Calculated properties

a single Fe adatom on bare β-Si3N4(0001)
functional: r2SCAN+rVV10
remark: the surface is metastable, as it has a lower form
shortest distance to an N atom at the transition state of the lowest-barrier hop: 2.02 Å
elevation above the unadsorbed surface's outermost atom at the activated state of the easiest hop: 0.42 Å
Bader charge at the saddle point of the lowest-barrier hop: 1.14 e
abs(m_s) of the adatom from Hirshfeld partitioning, saddle point of the lowest-barrier hop: 3.37 μB